DFT-PBEsol run on Ca6LiNa2N3Te3 (space group C2/m) (remark: doubtful: it relaxed to a cell whose proportions differ from the given one's by over 8%) finished: ΔH_mix relative to LiCa2NTe (P4/mmm) and NaCa2NTe (P4/mmm) = 1.570 meV atom⁻¹